With HSEsol, we obtain for trigonal YAlBN3 (P3m1) a computed minimum direct band gap of 2.955 eV.
Calculations on hexagonal CsBa2AsCl2 (P-6m2) (+0.75% uniaxial strain along [11-20]) with GW (G0W0 from PBE) yield a computed minimum direct band gap of 1.761 eV.
Calculations on orthorhombic germanium(II) fluoride (Pnma) (-1.5% uniaxial strain along [010]) with rev-vdW-DF2 yield a computed minimum direct band gap of 4.381 eV.
With GW (G0W0 from PBE), we obtain for rhombohedral MgZnNBr (R3m) (at 1.5 GPa) a computed minimum direct band gap of 2.372 eV.